Computed values

r2SCAN run on monoclinic CoLa₄Sb (space group P2₁/m, no. 11), 121Sb Mössbauer spectrum finished: Sb isomer shift δ (vs. InSb) = 1.18 mm/s, eQV_zz(Sb) = 2.77 mm/s, principal EFG component V_zz at the Sb site = -6.32 ×10²¹ V/m², Sb-site field-gradient asymmetry parameter = 0.03
r2SCAN+rVV10 run on rhombohedral Nb₆LuCl₁₈ (space group R3̄, no. 148) finished: calculated VBM–CBM gap = 0.29 eV
r2SCAN+rVV10 run on monoclinic C₁₁H₈AuCl₂N (space group Cc, no. 9) finished: modulus of the gold nuclear quadrupole coupling e²Qq/h = 279 MHz, highest Au NQR frequency = 144 MHz
r2SCAN+rVV10 shifted to the HSE06 gap run on MgPu2I6 (space group C2/m) finished: direct optical absorption coefficient α at λ = 589 nm = 7.4 per μm
r2SCAN run on Ni8RhPt2 (space group C2/m) finished: principal EFG component V_zz at the Rh site = -0.33 ×10²¹ V/m², Rh-site field-gradient asymmetry parameter = 0.85, principal EFG component V_zz at the Pt site = 4.63 ×10²¹ V/m², Pt-site field-gradient asymmetry parameter = 0.20
r2SCAN run on hexagonal ordered Ba₀.₅Ca₀.₅Pt₄B (space group P6/mmm, no. 191) finished: principal EFG component V_zz at the B site = -0.31 ×10²¹ V/m², modulus of the boron nuclear quadrupole coupling e²Qq/h = 0.307 MHz, highest B NQR frequency = 0.153 MHz
r2SCAN with HSE06 band edges run on orthorhombic bismuth tantalate (BiTaO₄) (space group Pnna, no. 52), substitutional Cr on the Ta site, in the growth that favours it most finished: defect formation energy of the +1 charge state for E_F at the valence band edge = -0.17 eV
r2SCAN run on orthorhombic La₄C₂F₅ (space group Immm, no. 71) finished: C11 = 102 GPa
r2SCAN run on rhombohedral HgAu₄P₁₀ (space group R3m, no. 160) finished: principal EFG component V_zz at the Hg site = -10.1 ×10²¹ V/m², Hg-site field-gradient asymmetry parameter = 0.00, modulus of the mercury nuclear quadrupole coupling e²Qq/h = 94.9 MHz, highest Hg NQR frequency = 47.4 MHz
r2SCAN run on Sr2Pt4AuSi3 (space group P-4m2), 197Au Mössbauer spectrum finished: nuclear quadrupole splitting of Au = 0.79 mm/s, principal EFG component V_zz at the Au site = 7.46 ×10²¹ V/m², Au-site field-gradient asymmetry parameter = 0.00
r2SCAN run on tetragonal Pt₄IrNi₄ (space group I4/mmm, no. 139) finished: modulus of the iridium nuclear quadrupole coupling e²Qq/h = 264 MHz, highest Ir NQR frequency = 132 MHz, principal EFG component V_zz at the Pt site = 2.78 ×10²¹ V/m², Pt-site field-gradient asymmetry parameter = 0.29
r2SCAN run on hexagonal AlAuHf₄N₂ (space group P6̄m2, no. 187), 197Au Mössbauer spectrum finished: nuclear quadrupole splitting of Au = -5.67 mm/s, principal EFG component V_zz at the Au site = -53.4 ×10²¹ V/m², Au-site field-gradient asymmetry parameter = 0.00
r2SCAN run on monoclinic IrRu₅V₂ (space group Cm, no. 8) finished: principal EFG component V_zz at the Ir site = 3.43 ×10²¹ V/m², Ir-site field-gradient asymmetry parameter = 0.30, modulus of the iridium nuclear quadrupole coupling e²Qq/h = 67.7 MHz, highest Ir NQR frequency = 34.4 MHz
r2SCAN run on tetragonal CuIrSr₂N (space group P4/mmm, no. 123), 193Ir Mössbauer spectrum finished: nuclear quadrupole splitting of Ir = -8.61 mm/s, principal EFG component V_zz at the Ir site = -55.8 ×10²¹ V/m², Ir-site field-gradient asymmetry parameter = 0.00
r2SCAN + SOC run on Ni2Rh6Pt (space group C2/m) finished: Pt orbital magnetic moment (spin quantization axis along [0.74 0 1]) = 0.032 μ_B, orbital magnetic moment of nickel with spins along the b axis = 0.047 μ_B, orbital magnetic moment of platinum with spins along the b axis = 0.057 μ_B
HSE06 + SOC run on NaBeSb (space group P63/mmc) finished: intrinsic σ/τ at 600 K = 4.8e-05 ×10¹⁸ per Ω m s
r2SCAN run on Zr3PdPtAuZn3 (space group P-6) finished: modulus of the gold nuclear quadrupole coupling e²Qq/h = 262 MHz, highest Au NQR frequency = 131 MHz
r2SCAN+rVV10 with HSE06 band edges run on I23 Bi12SiO20(110) on Fm-3m LiF(100) (remark: this method missed its lab check) finished: CBO (Bi₁₂SiO₂₀ relative to LiF) = -5.68 eV
r2SCAN run on δ-manganese orthogermanate finished: Weiss temperature θ_W = -529 K [expt.: Mn2GeO4 (orthorhombic, Pnma): Curie-Weiss temperature -162 K]
r2SCAN+rVV10 with HSE06 band edges run on Bi₂Se₃/In2Se3-oct bilayer (remark: this method failed a lab check: barrier for holes) finished: VBO (In₂Se₃-oct relative to Bi₂Se₃) = -0.514 eV
r2SCAN with HSE06 band edges run on monoclinic calcium metavanadate (CaV₂O₆) (space group C2/m, no. 12), O vacancy, site 4i at 0.09 0 0.73, in the growth that favours it most (remark: further charges may be stable) finished: defect formation energy of the 0 charge state for E_F at the valence band edge = 2.43 eV
DD-RSH-CAM run on orthorhombic ZnCu₂GeSe₂S₂ (space group Pmn2₁, no. 31), substitutional Cr on the Zn site finished: (0/−1) CTL above the VBM = 1.99 eV, (0/−1) CTL below the CBM = 0.01 eV
r2SCAN run on lanthanum-silicon-oxygen glass (18.2 at.% La, 18.2 at.% Si and 63.6 at.% O), Ag interstitial defect, mean over sites, Fermi level at the valence band's top, against fcc Ag (remark: the same calculation in HSE06 failed its lab check; a learned potential made the glass) finished: defect formation energy (q = +3) = -1.64 eV, defect formation energy (q = +2) = -0.97 eV, defect formation energy (q = +1) = -0.66 eV, defect formation energy (q = 0) = 2.95 eV, defect formation energy (q = -1) = 6.10 eV
r2SCAN with HSE06 band edges run on cubic NbGaBa₂O₆ (space group Fm3̄m, no. 225), substitutional W on the Nb site finished: (+1/0) CTL above the VBM = 3.98 eV, (+1/0) CTL below the CBM = 0.83 eV, (0/−1) CTL above the VBM = 4.33 eV, (0/−1) CTL below the CBM = 0.48 eV, (−1/−2) CTL above the VBM = 4.57 eV, (−1/−2) CTL below the CBM = 0.24 eV
r2SCAN with HSE06 band edges run on trigonal barium zincate (BaZnO₂) (space group P3₁21, no. 152), native Zn interstitial, in the growth that favours it most (remark: further charges may be stable) finished: defect formation energy of the +2 charge state for E_F at the valence band edge = -3.15 eV, defect formation energy of the 0 charge state for E_F at the valence band edge = 2.71 eV
r2SCAN + SOC run on tetragonal Co₈Mo (space group I4/mmm, no. 139) finished: Mo orbital moment for magnetization along the c axis = 0.016 μ_B, Mo orbital magnetic moment (spin quantization axis along a) = 0.025 μ_B
r2SCAN run on trigonal InAu₆Sr₂ (space group P3̄m1, no. 164) finished: modulus of the gold nuclear quadrupole coupling e²Qq/h = 129 MHz, highest Au NQR frequency = 66.0 MHz
HSE06 run on Lu₂Ru₀.₇₅Ti₁.₂₅O₇ (space group Fd3̄m, no. 227), configurationally random alloy finished: calculated VBM–CBM gap = 2.14 eV
r2SCAN + SOC run on tetragonal PtIrNi₂ (space group P4/mmm, no. 123) finished: Ni orbital magnetic moment (spin quantization axis along a) = 0.014 μ_B
r2SCAN+rVV10 run on monoclinic AuLa₄PTe₂ (space group P2/m, no. 10), 197Au Mössbauer spectrum finished: nuclear quadrupole splitting of Au = -2.19 mm/s, principal EFG component V_zz at the Au site = -20.1 ×10²¹ V/m², Au-site field-gradient asymmetry parameter = 0.41
r2SCAN run on monoclinic lithium iridate (Li₂IrO₃) (space group C2/c, no. 15) finished: binding energy per atom relative to free atoms (SOC included) = 4.58 eV/atom
r2SCAN with HSE06 band edges run on Ba3(BO3)As (space group P63/mmc) finished: p-type doping limit above the VBM = -0.45 eV, n-type doping limit (E_CBM − E_F) = -0.16 eV